DFT results

a Ge3≡Ge• dangling bond near the HfO2/Ge(001) interface (0.6 Å into the Ge from interface 1, the upper (001) face of Ge against HfO2, total charge 0, reaction: Ge-H → bare Ge + H in a nearby bond) was studied in RPBE + transition-state theory with a kT/h prefactor (remark: one path at one site in one model; a route with other bond changes is lower; not checked against measurements), where its log10 of the zero-point-corrected forward rate per second (at 125 °C) equals -5.0, its log10 of the zero-point-corrected forward rate per second (at 400 °C) equals 2.6, its log10 of the zero-point-corrected reverse rate per second (at 125 °C) equals 6.4 and its log10 of the zero-point-corrected reverse rate per second (at 400 °C) equals 9.3.